First-principles data

Calculations on the reaction H* + H* → H2(g) (recombinative desorption) at two bonded surface atoms (Ga-H and As-H) on otherwise bare GaAs(110) surface under +3.0% biaxial strain (surface cell area 1.44 nm²) with rev-vdW-DF2//r2SCAN+rVV10 (remark: not checked against measurements) yield a reaction energy ΔE_r to the isolated products of 0.03 eV, a ΔE_rxn (adsorbed products, before desorption) of -0.02 eV and an E_des (product) of 0.06 eV.

Calculations on substitutional vanadium on the In site in cubic diindium trioxide (charge +1, spin 1/2, on the In site with 6 O at a mean 2.19 Å, about C2 symmetry, nucleus: In with 6 O at 2.17 to 2.27 Å, 3.78 Å from the atom with the most spin, mean of 2 alike) with r2SCAN on HSE06 geometries (remark: rough, as it's sensitive to the k-mesh; the isotropic part lacks core polarization) yield a ¹¹⁵In isotropic hyperfine constant of 10.7 MHz and a ¹¹⁵In anisotropic HF coupling A_aniso (A∥ = A_iso + 2A_aniso) of 0.60 MHz.

Calculations on a cluster of 2 Fe atoms on Si(111) with each top Si atom bonded to one CH3 (best structure from the search, no reaction with the substrate) with r2SCAN+rVV10 (remark: this method missed its lab check; an atom lies within the surface; the lowest form lies wholly beneath the top layer; the flat form isn't level) yield a formation energy per metal atom (reference: bulk metal) of 1.57 eV and an E_b/n relative to isolated gas-phase atoms (positive = bound) of 3.31 eV.

Calculations on Al(100) + 12.6 S/nm² (adsorbed on the bare surface) (surface unit cell of 1.27 nm²) with r2SCAN+rVV10 (remark: a rebuilt layer, which a real surface needn't reach) yield a mean Bader charge before modification of surface Al bonded to 2 S of the added atoms of 0.00 e, a mean QTAIM (Bader) atomic charge of surface Al in the modified surface, 2 added S attached of 1.02 e, an average backbond length to Al before the modification for surface Al bound to 2 of the added S (intact backbonds only) of 2.846 angstrom and an average backbond length to Al after the modification for surface Al bound to 2 of the added S (intact backbonds only) of 2.931 angstrom.

Calculations on substitutional Cr on the In site (Cr(In)) in zinc-blende indium monophosphide (net spin moment: 3 μB for charge 0, 4 μB for charge -1) with DFT-HSE06 (remark: from an extrapolated curve; such barriers missed their lab check, and real ones can be far lower) yield a ΔE_b for electron capture, q = 0 (classical, from potential energy curves along the configuration coordinate) of 0.18 eV and a classical h⁺ capture barrier (CCD curve crossing, q_initial = -1) of 0.47 eV.

With LAK on r2SCAN geometries, we obtain for an O atom (bonded to 3 In and 1 Zn at 2.08 to 2.40 Å) in amorphous In-Ga-Zn oxide (In:Ga:Zn = 5:1:6) (defect-free, quenched sample 7) (remark: such values missed their lab check; a learned potential made the glass) a ¹⁷O C_Q of 3.38 MHz.

With HSE06 on r2SCAN+rVV10 geometries, we obtain for wurtzite GaN with Zn on 12.5% of the cation sites and W on 4.17% of the cation sites (stress-free, one quasi-random Ga40Zn6W2N48 cell, uniform polarization reversal through the layered hexagonal structure) a calculated bandgap energy (at the transition state) of 2.17 eV.

With HSE06 + one-dimensional multiphonon theory, we obtain for the F-C pair (F(O)–C(Si)) in low quartz (silicon(IV) oxide) (μ_tot(q = +1) = 0 μB, μ_tot(q = 0) = 1 μB, q = 0 in a metastable atomic configuration) (remark: such values missed their lab check badly, and real capture can be far faster) a direct NMP hole capture cross section, 300 K, charge state 0 of 4.1e-23 cm², a direct NMP hole capture cross section, 150 K, charge state 0 of 1.6e-23 cm², a direct NMP hole capture cross section, 450 K, charge state 0 of 2e-22 cm², a direct multiphonon hole capture coefficient at room temperature for the defect in charge state 0 of 2.3e-16 cm³/s and an apparent activation energy E_σ for hole capture at charge 0, from the cross-section near 300 K of 0.07 eV.

With LDA on r2SCAN+rVV10 geometries, we obtain for a free-standing (111) film of 6 cation layers cut from polar orthorhombic (Pca21) HfO2 (polar axis c, with 1 × (OH⁻ added on the positive face and H⁺ added on the negative face), doped with 1 Si for Hf per 45 Å² cell, dopants in the middle layers) (remark: not checked against measurements) a ΔE_sol (reactant α-cristobalite, product m-HfO2) of 1.884 eV per Si.

Calculations on Fe at an interstitial site (Fe(i)) in ordered In0.25Al0.75As (P-43m, No. 215) (atomically ordered alloy) with r2SCAN with HSE06 band edges (remark: a lower state may be missing) yield a highest stable charge q of 2 e and a minimum stable charge q_min of 0.00 e.

Calculations on the aqueous oxidation of the Si-H bond of Si(CH3)3-H (a cluster model of hydrogen-rich SiC or SiCO) by HO2⁻ (3 additional explicit water molecules, 1 M etchant, stepwise oxidation) with ωB97M-V/C-PCM//B3LYP-D4 (remark: this method missed its lab check) yield a free energy of the product complex with respect to the isolated reactants at 25 °C of -425.6 kJ mol⁻¹.

With transition-state theory with Eckart tunneling on PW6B95-D3(BJ)//ωB97X-D3(BJ), we obtain for the gas-phase ligand exchange Ir(cod)Cp + Al(CH3)3 → Ir(CH3)(cod) + Al(CH3)2Cp (cod: 1,5-cyclooctadiene) (remark: not checked against measurements; in ωB97M-V at 300 °C it's limited by the products' separation, so only an upper bound; part of the path wasn't followed, so the barrier may be higher) a log10 k_HPL at 100 °C (k in cm³/molecule/s) of -31.6, a log10 k_HPL at 200 °C (k in cm³/molecule/s) of -26.6, a log10 k_HPL at 300 °C (k in cm³/molecule/s) of -23.4 and a log10 k_HPL at 400 °C (k in cm³/molecule/s) of -21.1.

Calculations on the B-B pair (B(Mg)–B(Mg)) in rock-salt magnesium monoxide (defect charge of +2) with DFT-r2SCAN (remark: such values missed their lab check, which had only other elements; the frozen core may make Mg's shifts 10 to 20% too large) yield an initial-state contribution to the Mg 2p XPS binding-energy shift from the pristine crystal, averaged over 2 atoms 2.5 Å from the defect centre of 0.95 eV, an initial-state contribution to the Mg 2p XPS binding-energy shift from the pristine crystal, averaged over 2 atoms 2.6 Å from the defect centre of 0.84 eV, an initial-state contribution to the Mg 2p XPS binding-energy shift from the pristine crystal, averaged over 2 atoms 3.5 Å from the defect centre of 0.79 eV and an initial-state contribution to the Mg 2p XPS binding-energy shift from the pristine crystal, averaged over 2 atoms 4.1 Å from the defect centre of 0.95 eV.

With DFT-PBEsol, we obtain for the band of the umbrella of CH3 bonded to Al (one mode per cell) at the reacting site before the step Cl* + AlMe2* → AlMe2Cl (earlier: AlMe2Cl monomer dissociates at its bond to Cl) on bare Rh(111) (1.0 nm² cell) (remark: such values missed their lab check in r2SCAN+rVV10) a harmonic normal-mode frequency of 1131 cm-1.

With ωB97X-D3(BJ), we obtain for the transition state of the gas-phase protolysis Pt(CH3)CpCl2 + HCl → PtCpCl3 + CH4 (singlet path) a length of the Pt-C bond being cleaved of 2.83 angstrom, a Pt-C Mayer bond order (breaking bond) of 0.22, a length of the H-Cl bond being cleaved of 2.62 angstrom, a H-Cl Mayer bond order (breaking bond) of 0.03, a forming Pt–Cl bond length of 3.64 angstrom and a Mayer bond order between the bond-forming Pt and Cl atoms of 0.16.

Calculations on an O atom (bonded to 1 In and 2 Ga; 3.80 Å from the defect) at an O vacancy with one H 3.6 Å away (charge -1; as H on metal; the missing O was bonded to 1 In and 2 Ga; the metals nearest to the vacant site are In at 1.5 Å, Ga at 1.7 Å, In at 2.5 Å, Ga at 3.0 Å and Ga at 3.3 Å) in amorphous oxide of In and Ga in the atomic ratio 1:2 with HSE06 on r2SCAN geometries (remark: such values missed their lab check; a learned potential made the glass; metals trap two of the electrons, and in HSE06 such forms are almost never as stable as charge +1) yield a ¹⁷O C_Q of 4.93 MHz.

With DFT-HSE06, we obtain for an N vacancy near the interface of pseudomorphic Al0.5Ga0.5N on GaN(0001) (1.6 Å into the GaN from interface 1, the Ga face, (0001), of GaN against Al0.5Ga0.5N, at a site bonded to 4 Ga) (remark: one site in one model) a net spin polarization N↑ − N↓ in charge state +3 of 0.00 Bohr magnetons and a smallest Ga-Ga interatomic distance across the vacant site (charge state +3) of 3.88 angstrom.

Calculations on the reaction dmap* → CH3CHCH2N(CH3)CH3* + O* on Al/Cu-terminated θ-CuAl2(101) (dmap: 1-dimethylamino-2-propoxide) with rev-vdW-DF2 (remark: not checked against measurements) yield a reaction energy for separately adsorbed reactants and products of -0.69 eV.

With HISS, we obtain for a Ge dangling bond (backed by two Si and one Ge) with added SH near the interface of SiO2 on relaxed Si0.5Ge0.5(001) (0.9 Å from interface 1 on the Si0.5Ge0.5 side) (remark: one site in one model; the site was built around H, so may be tight; a lower structure may be missing; not checked against measurements) a dissociation energy into the defect plus a free SH radical (positive if bound), charge 0 conserved of 2.53 eV, a binding energy (positive if bound) relative to a free SH radical, Fermi level at the VBM of Si0.5Ge0.5 of 2.53 eV, a SH-radical binding energy, positive if bound, Fermi level at the gap center of Si0.5Ge0.5 of 2.53 eV and an E_b(SH) relative to the isolated SH radical, E_b > 0 if bound, E_F = E_C of Si0.5Ge0.5 of 1.95 eV.

With PBE0-D3(BJ)/SMD//B3LYP-D4 with 12 explicit outer waters, we obtain for the aqueous half-reaction [Cu(HO2)(H2O2)(O2)(H2O)] + H2O + e⁻ ⇌ [Cu(HO2)3(H2O)2]⁻ (ligand, in any protonation state: peroxide) (remark: the method's mean absolute error on like measurements is 0.19 V; a ligand is largely a radical, so the oxidation state is only formal; a species may have a lower form; a species often fell apart among outer waters) an E° vs SHE of 0.80 V.

Calculations on the band of the C-H stretch of CH bonded to two C and three Mo (mixed with the C-H stretch of CH bonded to two C, Mo and Pt; the higher in wavenumber of 2 such; one mode per cell) at the reacting site after the step Pt(MeCp)Me3 → Pt(MeCp)Me2* + Me* on adsorbate-free Mo(110) (1.1 nm² supercell) with r2SCAN+rVV10 (remark: not checked against measurements; other bonds also changed, which the equation doesn't show; the product may have lower forms) yield an absolute IR intensity A per cell (E-field perpendicular to the surface) of 0.0 km/mol.

With DFT-r2SCAN, we obtain for an O atom (bonded to 1 In and 3 Zn; 3.17 Å from the defect) at an O vacancy holding one H (charge -1; as H on metal; the missing O was bonded to 1 In, 1 Ga and 2 Zn; nearest metals In at 1.7 Å, Zn at 2.1 Å, Zn at 2.2 Å, Ga at 2.6 Å and Ga at 3.5 Å) in amorphous In-Ga-Zn oxide (In:Ga:Zn = 1:1:2) (remark: such values missed their lab check; a learned potential made the glass; metals trap two of the electrons, and in HSE06 such forms are almost never as stable as charge +1) a ¹⁷O C_Q of 3.24 MHz and an EFG tensor asymmetry of 0.41.

Calculations on the etch step (*N)2(*NH)SiF + HF(g) → (*N)2SiF2···*NH2 (HF adding across the Si-N back bond (to *NH); biaxially strained by -4%) on (0001) surface of β-Si3N4 terminated by NH2 (6.0 nm⁻²) and NH (6.0 nm⁻²) (1.38 nm² supercell) with HSE06-D3(BJ)//r2SCAN+rVV10 (remark: not checked against measurements) yield a reactant adsorption energy (negative if bound) of -0.83 eV.

Calculations on a PKA on the O sublattice of indium gallium zinc oxide (InGaZnO4) (layered, Ga/Zn-ordered structure, axes b < a < c, bonded to 2 Ga and 2 Zn, 182-atom cell at 0 K, kicked about 3° off [-100], 58° from pointing at a bonded neighbour, on a line that passes 0.5 Å from the Ga atom 3.9 Å ahead, one trajectory after a recoil of 24.8 eV) with RPBE on r2SCAN geometries (remark: not checked against measurements) yield a stored energy E_stored of the displacement damage after structural relaxation of 5.27 eV.